Relaxed structures from a DFT study of the gas-phase oxidative addition PtCl2(CO)2 + HBr → PtHBrCl2(CO)2

They can include metastable forms and fragments. Learned potentials proposed many of the starting structures.

A free molecule (1 Br, 2 C, 2 Cl, 1 H, 2 O and 1 Pt atoms, singlet), relaxed in ωB97X-D3(BJ):
9
pbc="F F F"
Pt -0.245 -0.231 -0.277
Br -2.012 -0.298 1.415
C 1.32 -0.421 1.245
O 2.111 -0.655 2.004
C -0.427 1.697 -0.319
O -0.563 2.811 -0.378
Cl -0.199 -2.52 -0.38
Cl 1.353 -0.079 -1.961
H -1.338 -0.305 -1.35
